Calculations on LaNi2B2C in I4/mmm with PBEsol+SOC yield a density of states within about 0.4 eV of the Fermi level of 0.349 states/eV per atom.

Calculations on YBa2Ag3O6 in P4/mmm (at 4 GPa) with optB88-vdW yield a density of states within about 0.4 eV of the Fermi level of 0.111 states/eV per atom.